Calculated properties

We ran r2SCAN on a neutral Sn vacancy in CrRh2Sn (I4/mmm) (32-atom cell) and found that its spin polarization around the Fermi energy is -0.92 %, its net μ_spin per cell is 0.114 Bohr magnetons and its maximum local spin moment is 3.165 Bohr magnetons.
We ran HSE06 on Pd substituting for Cu (next to 4 Cr and 8 Pt) in CrPt4Cu3 (C2/m) (1 in 12) (remark: doubtful: the average over energy may be far from the value at the Fermi level itself, and can even change the other way) and found that its spin polarization around the Fermi energy is 18.67 %.